When the band of the Si-O stretch of OH bonded to Si (the lower in wavenumber of 2 such; one mode per cell) at the reacting site after the step O-Ru(EtCp)* + N2H4 → O-Ru(NHNH2)* + EtCpH (earlier: Ru(EtCp)(dmpd) binds at O-H and loses dmpd as Hdmpd; dmpd = 2,4-dimethylpentadienyl) on α-cristobalite SiO$_{2}$(101) with a single-silanol density of 4.9 nm⁻² (1.6 nm² cell) is calculated with r2SCAN+rVV10 (remark: the product may have lower forms), the average length of the stretching bonds is 1.629 Å and the bond-parallel Cartesian force constant k$_{∥}$ between the two bonded atoms is 26.0 eV/Å². When a top Y atom (originally bonded to 3 O and 3 F) carrying 1 PMe3 on fluorinated (111) surface of cubic bixbyite Y$_{2}$O$_{3}$, 3.1 F atoms/nm² (1.94 nm² cell) is calculated with r2SCAN+rVV10 (remark: a state may be metastable), the QTAIM charge of the Y atom is 2.22 e, the total ligand charge by Bader partitioning is 0.09 e, the outward displacement of the Y atom is 0.13 Å, the shortest bond distance from the Y atom to the surface is 2.21 Å and the number of unbroken bonds between the Y atom and the surface is 6. When an O atom (bonded to 1 In and 2 Ga; 2.56 Å from the defect) at an O vacancy (charge 0; the missing O was bonded to 1 In and 2 Ga; nearest metals Ga at 1.6 Å, In at 1.7 Å, Ga at 1.9 Å, Ga at 3.0 Å and Ga at 3.4 Å) in amorphous In-Ga oxide (In:Ga = 1:2) is calculated with DFT (r2SCAN) (remark: such values missed their lab check; a learned potential made the glass), the NQCC C_Q for ¹⁷O is 4.73 MHz and the quadrupole asymmetry parameter η is 0.67. We ran r2SCAN+rVV10 on atomic N adsorbed on β-Si3N4(10-10) with 4.5 NH2 and 4.5 NH per nm² (coverage 0.76 per nm²) (remark: not checked against measurements; at best metastable, as a reacted form is lower in r2SCAN+rVV10; a bond of the surface opens) and found that its E$_{ads}$ (negative for stable adsorption) is -1.51 eV and its ΔE$_{ads}$ relative to ½ N$_{2}$(g) is 3.28 eV. When R3m InGaZnO$_{4}$ with 25% of the Zn atoms replaced by Ge (3.1×10²¹ cm⁻³) (crystal with Ga and Zn in separate layers, periodic array of neutral dopants, at the undoped r2SCAN lattice, site symmetry m) is calculated with DFT (r2SCAN) (remark: not checked against measurements; the host is distorted throughout the cell), the mean NN distance d$_{NN}$ of Ge is 2.142 Å, the shortest bond length around Ge is 1.906 Å, the length of the longest bond between germanium and its nearest neighbours is 2.811 Å, the Ge off-center displacement is 0.24 Å, the average bond length of the replaced host atom before doping is 1.987 Å and the mean Δa/a$_{0}$ (free cell) is 0.271 %. We ran r2SCAN+rVV10 on the reaction Ga-O + NH3 → Ga-NH2 + H-O of one molecule with one Ga-O bond in amorphous InGaZnO$_{4}$ network (at one 1.84 Å bond picked as typical, with the attacked Ga bonded to 4 O, and the leaving O to 2 Ga and 1 Zn at angles of 118° and 122° to the bond, in the product) (remark: a learned potential made the glass; other bonds change too; the attacked bond doesn't fully break) and found that its net Bader charge of the gallium atom under attack is 1.89 e, its Bader effective charge of the departing O atom is -1.28 e, its AIM charge on the nitrogen atom from the reactant molecule is -1.44 e and its Bader charge on the transferred H atom is 0.63 e. When $\mathrm{Rh_{Ge}}$ in Ge$_{4}$SeS$_{3}$ [P$\bar{1}$] (an ordered alloy, on the 2i site with 2 S + 1 Se neighbours at a mean 2.48 Å) is calculated with hybrid DFT (HSE06) (remark: less sure for a partly filled d or f shell; a charge may not be stable), the E(2-/3-) - E$_{VBM}$ is 1.29 eV and the E$_{CBM}$ - E(2-/3-) is 0.35 eV. We ran transition-state theory with Eckart tunneling on PBE0-D3(BJ)//ωB97X-D3(BJ) on the reaction of SiH$_{3}$N(CH$_{3}$)$_{2}$ with PH$_{3}$ to form PH$_{2}$SiH$_{3}$ and HN(CH$_{3}$)$_{2}$ in the gas phase (remark: the same calculation in ωB97M-V missed its lab check on rates) and found that its decadic logarithm of the reaction rate constant in cm³ per molecule per second at 100 °C in the high-pressure limit is -30.2, its decadic logarithm of the reaction rate constant in cm³ per molecule per second at 200 °C in the high-pressure limit is -26.7, its decadic logarithm of the reaction rate constant in cm³ per molecule per second at 300 °C in the high-pressure limit is -24.4 and its decadic logarithm of the reaction rate constant in cm³ per molecule per second at 400 °C in the high-pressure limit is -22.7. When the band of the up-and-down vibration of H bonded to three Mo (mixed with the in-plane vibration of H bonded to three Mo; one mode per cell) at the reacting site before the step F* + H* → HF (earlier: HF dissociates at a bond to H) on bare Mo(110) (1.1 nm² cell) is calculated with DFT-PBEsol (remark: not checked against measurements), the IR intensity per cell with the field normal to the surface is 0.6 km/mol. We ran RPBE on rescaled rev-vdW-DF2 geometries on inward diffusion of O at the Si-terminated NbSi2(10-12) surface (the most weakly bound atom of an adsorbed layer of 4.9 O atoms/nm² (5 per cell), with the others left on the surface, from its most stable site up to 2.15 Å deep to that 2.15 to 4.3 Å deep) (remark: not checked against measurements; not the effective barrier, as the route passes a lower minimum that would trap the atom) and found that its E$_{TS}$ − E$_{IS}$ without zero-point energy is 2.26 eV. We ran hybrid DFT (HSE06) on $\mathrm{Au_{Al}}$ in Al$_{4}$Sb$_{3}$As [P$\bar{4}$3m] (an ordered alloy) and found that its distance between Au and its nearest neighbor As in the -1 charge state is 2.52 Å and its distance of the Au atom from the lattice site, charge -1 is 0.13 Å. We ran RPBE on rescaled r2SCAN geometries on diffusion of interstitial iodine in RhAl [Pm$\bar{3}$m] (remark: not checked against measurements; the small cell strains the interstitial, raising its energy; the small cell strains the saddle, raising its energy) and found that its 3D migration energy barrier E$_{m}$ without zero-point correction is 0.66 eV and its ZPE-corrected 3D migration barrier (ZPE from r2SCAN) is 0.65 eV. We ran DFT (r2SCAN) on an ordered alloy with Sb on 1 of 16 Ru sites in Ru [P63/mmc] (neutral Ru15Sb cell of symmetry P-6m2, in tension along [0001], other stresses relaxed) (remark: run without spin, though a magnetic state lies lower at the highest stress) and found that its strain perpendicular to both the pulling direction and [2$\bar{1}$$\bar{1}$0] at 10.9% axial extension is -2.0 % and its strain perpendicular to both the pulling direction and [2$\bar{1}$$\bar{1}$0] at 12.5% axial extension is -2.3 %. We ran PBE0-D3(BJ)/SMD//B3LYP-D4 on the aqueous oxidation of the Si-H bond of Si(OH)-H on an edge of a ten-atom cage cut from silicon and capped with H, as on a (100) face (a cluster model of silicon) by ClO⁻ (3 further explicit waters, etchant at 1 mol/L, multistep oxidation) (remark: this method missed its lab check; only the oxidant's O transfer was searched, and its Cl transfer may be much faster) and found that its Gibbs free energy barrier at 25 °C (largest rise from the reactants or any preceding minimum) is 50.2 kJ mol⁻¹ and its decadic logarithm of the Eyring–Polanyi rate per bond in s⁻¹ at 25 °C with etchant at 1 mol dm⁻³ is 4.0. We ran r2SCAN ΔSCF on r2SCAN+rVV10 geometries on a C atom (in C4F6; bonded to 2 F and C, and to Si of the surface) of reacted hexafluorobutadiene (inserted into a surface Ge-Si bond) on (100) surface of Si$_{0.5}$Ge$_{0.5}$ with each dimer capped by OH at silicon and H at germanium, the groups alternating sides along the row (coverage 0.82 per nm²) (remark: its lab check passed, but had no case like this; one random arrangement of the alloy; other products may be lower) and found that its binding energy E$_{b}$ of the carbon 1s level with respect to the vacuum level of the surface without adsorbates (calibrated to one measured line) is 293.10 eV. We ran LC-ωPBE-D3(BJ)/SMD//B3LYP-D4 on the reaction of H$_{3}$PO$_{4}$ with Si(OH)$_{3}$–OSiH$_{3}$ (model compound for SiO$_{2}$) that cleaves the Si–O linkage in aqueous solution (2 further explicit waters, etchant at 1 mol/L, associative path) (remark: this method missed its lab check) and found that its G(reactant complex) − G(separated reactants) at 25 °C is 14.4 kJ mol⁻¹, its G(first intermediate, adduct) − G(separated reactants) at 25 °C is 35.0 kJ mol⁻¹, its free energy of the hydrogen-transfer transition state TS2 with respect to the isolated reactants at 25 °C is 60.0 kJ mol⁻¹, its ΔG‡ for Si-O bond cleavage via TS3 measured from the separated reactants at 25 °C is 60.7 kJ mol⁻¹ and its ΔG$_{PC}$ relative to isolated reactants (T = 25 °C) is 20.9 kJ mol⁻¹.